Crystal & Case & Theory & Remark & Thermal conductivity (lattice part, 200 K) [W/m-K] & Thermal conductivity (lattice part, 400 K) [W/m-K] & Thermal conductivity (lattice part, 600 K) [W/m-K] \\
\hline
β-SiC & substitutional Mg impurity at the C site (MgC), charge +4, Mg relaxed off the site, like an interstitial beside a vacancy, no free-carrier scattering, 1e20 defects/cm³ & HSE06 (partly with r²SCAN force constants) + T-matrix and Boltzmann transport & the same calculation in r2SCAN missed its lab check on dopants that give free carriers; the defect's scattering is probably a little low; may not be converged in the phonon mesh; from a small supercell, whose images affect the defect strongly & 244 & 148 & 111 \\